Crystal; Space group; Functional; Result
C7H7LiO4; P2_1/c; r2SCAN+rVV10; "energy above the convex hull 133 meV/atom; cohesion energy 5.03 eV atom⁻¹; volumetric mass density 1.50 g cm⁻³"
UPdGa5; P4/mmm; r2SCAN meta-GGA; bulk modulus B0 99 GPa
SnNaKF6; P312; r2SCAN meta-GGA; "F 2p PDOS per atom integrated over occupied states 5.7; fluorine 2p band centre (filled states only, valence band top at zero) -0.85 eV"
Be2ZnKF8; R-3; HSE06 hybrid DFT; computed smallest direct band-gap energy Eg,dir 0.08 eV